| Compound | Symmetry | Theory | CIELAB lightness L* | a* coordinate in CIELAB color space | CIE b* | CIELAB chroma C* |
|---|---|---|---|---|---|---|
| cubic Fe2NbGe | Fm-3m, cubic | r²SCAN | 75 | 5 | -2 | 6 |
| monoclinic La4SnSbS2 | P2/m, monoclinic | r2SCAN+rVV10 | 64 | -1 | -1 | 2 |
| hexagonal Ta4AuGaC2 | P-6m2, hexagonal | r²SCAN | 78 | -1 | 7 | 7 |
| V2Rh3In | P4/mmm | r²SCAN | 81 | 1 | -1 | 1 |